Computed values

| Crystal | Space group | System | Method | Remark | ω_max(Γ) [cm⁻¹] |
|---|---|---|---|---|---|
| gamma-PbCsI3 | Pnma | - | r²SCAN | without LO-TO splitting | 116 |
| A15 PtV3 | - | - | HSE | without LO-TO splitting | 278 |
| Sr2YAgSe4 | P2/m | - | vdW-DF-cx | without LO-TO splitting | 197 |
| TaKF6 | Fm-3m | at the lattice parameters of RbTaF6 | r²SCAN | without LO-TO splitting | 679 |